Computed values

compound & space group & system & theory & N(E) within ~0.4 eV of E$_F$ [states/eV per atom] & spin polarisation in the vicinity of the Fermi level [%] & net spin magnetic moment per cell [μB] & largest local spin magnetic moment μ$_{spin}$ [μB] \\
\hline
tetragonal Ru$_2$Fe$_2$PdNi$_3$ & P4mm & Ag-on-Ni substitution (site 2 of 3), 8.33% Ag & DFT-PBE & 1.260 & -19.86 & 33.16 & 2.874 \\